Simulation summary

Formula, Space group, System, Theory, Lowest optical phonon at the zone centre (negative if imaginary) [cm⁻¹]
Ti3WPd2, Cmmm, at 1.5 GPa, DFT-PBEsol, 102.4